{"formula": "CoSi₂", "sg": "Fm-3m", "case": "free-standing (111) nanofilm (thickness 3.07 nm), 30 atomic layers, Si termination top and bottom, bulk-truncated d_12(Si–Co) = 0.77 Å, ordered F adatoms (8.2 nm⁻²) on the top face only", "xc": "PBEsol on rescaled r2SCAN geometries", "remark": "not checked against measurements", "energy of adsorption per fluorine atom from 1/2 F₂, negative when bound, neglecting zero-point vibrations [eV]": -3.88}